DFT results

| compound | space group | theory | DOS within ~0.2 eV of E_F [states/eV per atom] |
|---|---|---|---|
| orthorhombic AlCuNi | Pmmm | PBE | 0.648 |